formula; symmetry; case; functional; result
ZnSnBiSb; R3m; -; r²SCAN+rVV10; bulk modulus K 45 GPa
perovskite praseodymium scandium oxide; -; (140) slab; r2SCAN; γ_surf 1.5 J/m²
TaAsO4; Pna21; -; r2SCAN; bulk modulus K 75 GPa
Ra2N; P-3m1; (01-11) slab; r²SCAN+D4; work function 2.0 eV
SrAcAlTiO6; F-43m; -; HSE06; net magnetic moment μ 0.0 Bohr magnetons per atom
BaHgO2; R-3m; -; HSE06; E_form -1.7 eV atom⁻¹
Zr3In2C2; R-3m; -; r2SCAN; E_form -0.7 eV atom⁻¹
β-MoB; Cmcm; (130) surface; r2SCAN; work function 4.7 eV
Ti2Fe4GeSi; P4/mmm; -; r2SCAN; "shear modulus G 162 GPa; E-modulus 396 GPa"
Sr4Co3IrO12; Im-3m; -; r2SCAN; volume 12 Å³/atom
YAl2BO6; P21/c; -; r2SCAN; net magnetic moment μ 0.0 Bohr magnetons per atom
LiAlGe2P4; I-4; -; r2SCAN; "mass per unit volume 3.12 g/cm^3; cohesive energy 3.67 eV atom⁻¹"